Computed values

Compound & Space group & Case & Method & Remark & Result \\
\hline
Cd$_5$FeZr$_6$ & Immm & - & DFT-PBEsol & - & density of states within about 0.4 eV of the Fermi level 0.795 states/eV per atom \\
Cd$_6$SSe$_4$Te & C222 & - & DFT-PBEsol & - & hole mass (harmonic mean over directions) 0.165 m_e \\
MoCr2Ge & Ama2 & - & DFT-r2SCAN & - & longest distance from Cr to its first shell of neighbours 2.919 Å \\
BiC$_2$Hf$_4$In & P$\bar{6}$m2 & lattice fixed to that of Hf$_4$InC$_2$Sb & DFT-PBEsol & - & calculated band gap 0.00 eV \\
AgF$_6$Rb$_2$Tl & C2/m & -1% uniaxial strain parallel to [100] & PBEsol+D3 & - & calculated smallest direct gap 0.939 eV \\
In2AlP2As & Cm & - & DFT-r2SCAN & - & energy of formation -0.48 eV per atom \\
CuPdSn$_4$ & P4/mmm & +1.5% uniaxial strain parallel to [001] & DFT-PBEsol & - & calculated band gap 0.00 eV \\
1T-S$_2$Ta & - & uniaxially strained by +2% along [11$\bar{2}$0], zero transverse strain & r²SCAN+D3(BJ) & - & density of states within about 0.2 eV of the Fermi level 0.532 states/eV per atom; mean Fermi velocity 5.163 10⁵ m/s; energy relative to the unstrained cell 3.891 meV/atom; uniaxial stress, positive in tension 3.245 GPa \\
La7YO12 & Pm & at 6 GPa & DFT-r2SCAN & - & onset of strong absorption (10 per μm) 4.543 eV; reflectance at 589 nm 14.71 %; refractive index at 589 nm 2.244; extinction coefficient at 589 nm 0.000; refractive index at 193 nm 2.639; extinction coefficient at 193 nm 1.091 \\
C$_{14}$H$_{14}$PtO$_{16}$ & P$\bar{1}$ & - & DFT-HSE06 & doubtful: it includes the strain energy of another functional's geometry & energy of formation -0.71 eV per atom \\
AlCo$_4$W & F$\bar{4}$3m & - & PBEsol+DMFT & - & largest lasting moment of a d shell in the paramagnet 0.253 μB; largest instantaneous moment of a d shell 1.463 μB; mass enhancement of the quasiparticles 1.410 \\
Ni$_3$Se$_4$ & R$\bar{3}$m & - & r²SCAN+rVV10 & - & energy of formation -0.28 eV per atom \\
UPtIn & P-62m & +3% biaxial strain in the (10-10) plane & DFT-PBEsol & - & density of states within about 0.2 eV of the Fermi level 2.191 states/eV per atom; spin polarisation near the Fermi level 76.01 %; largest spin moment on one atom 1.975 μB; energy relative to the unstrained cell 18.49 meV/atom; mean in-plane stress, positive in tension 4.362 GPa \\
HfPd2Cu & I4/mmm & - & PET-MAD-S 1.6 (machine-learned potential) & - & volume 15.1 Å³ per atom \\
ordered PtS$_{0.2}$Se$_{0.8}$Te & P3m1 & under biaxial strain of +0.5% in the (0001) plane & HSE06+D3(BJ) & - & density of states within about 0.4 eV of the Fermi level 0.308 states/eV per atom \\
AsInTeZn & R3m & - & PET-OMAD-S (machine-learned potential) & - & lowest optical phonon at the zone centre (negative if imaginary) 38.31 cm⁻¹ \\